DFT results

compound & symmetry & case & method & remark & result \\
\hline
Mn₂FeS₄ & C2/m & - & LDA & doubtful: it includes the strain energy of another functional's geometry & formation enthalpy -0.8 eV atom⁻¹ \\
Al₂Ga₆Se₅S₃ & P3m1 & 3 GPa & HSE06+D3 & - & unit cell dimension a 3.630 Å; unit-cell edge length c 30.64 Å; density 4.573 g/cm³; mean distance to the closest neighbouring atom 2.380 Å; min. Al–1NN distance 2.311 Å; longest Al–neighbour distance in the first coordination sphere 2.476 Å \\